Simulation summary

TiCr2Tl2Se6 (C2/m, no. 12); r2SCAN+rVV10; shortest Cr–Se bond length: 2.54 Å; shortest Ti–Se bond length: 2.56 Å; shortest Tl–Se bond length: 3.22 Å
Ce4OS6 (P63mc, no. 186); r²SCAN; average Bader charge of Ce: 2.02 e; average Bader charge of O: -1.29 e; average Bader charge of S: -1.13 e
LiMnBr3 (P21/m); r2SCAN+U+rVV10; atomic volume: 25.1 Å³/atom
Cu3Rh (C2/m, no. 12); r²SCAN; Rh-4d N(E_F) per eV per Rh atom: 1.14; Cu-3d N(E_F) per eV per Cu atom: 0.15